Calculated properties

Compound & Space group & Case & Method & Result \\
\hline
Sr₄N₂IF & R3̄m & - & DFT-HSE06 & theoretical band-gap energy 2.56 eV \\
Zr(OH)2F2·5H2O & P2/c & - & DFT-r2SCAN & electronic contribution to the dielectric constant 2.41 \\
AgTeSe & P3̄m1 & wavelength: 633, thickness: 10 & DFT-PBEsol & C* 1; solar absorptivity of a planar surface 19 %; daylight transmittance at a film thickness of 10 nm 20 %; width of the spectral range with hyperbolic behavior 0.00 eV; polarization-dependent reflectance difference (633 nm) 1 points; ⟨σ_abs⟩/V over the 400–700 nm band for a small sphere in H₂O 10.9 μm² per μm³ \\
Cs₂B₄O₇ & P1̄ & - & DFT-HSE06 & theoretical band-gap energy 6.02 eV \\
LuAgPb & F4̄3m & - & PBEsol with the coupling to phonons & electronic specific heat coefficient γ 1.20 mJ/(mol K²) \\
NaPb₂SbS₄ & C2 & - & r2SCAN with spin-orbit coupling & single-axis share of the spin texture at the conduction band minimum in r²SCAN 100 %; r2SCAN spin splitting at the conduction band minimum 104 meV; fraction of the valence-band-edge spin texture along a single axis (r2SCAN) 92 %; r2SCAN spin splitting at the valence band maximum 133 meV; r²SCAN conduction-band-edge Rashba constant 2.07 eV Å \\
NaCl-type magnesium selenide & - & - & DFT-r2SCAN & electron DOS mass 0.658 mₑ; minimum directional electron effective mass 0.308 mₑ; m*e along the heaviest axis 0.308 mₑ; energy separation to the next conduction band at the CBM 2.07 eV; hole DOS mass 3.611 mₑ; effective hole mass mh* along the direction of smallest mass 0.826 mₑ \\
AuCdPb & F4̄3m & - & DFT-PBEsol & logarithmic average phonon frequency ω_log 6.9 meV; London magnetic penetration depth of the defect-free crystal 36 nm; ξ_clean 6374 nm; electron–phonon coupling constant times mean square phonon energy 33 meV² \\